Simulation summary

Calculations on AlGaIn3As3Sb2 (Cm) with HSE (remark: doubtful: it includes the strain energy of another functional's geometry) yield a mixing energy relative to Ga4AlAs3Sb2 and In4AlAs3Sb2 in the R3m structure of 10.71 meV/atom.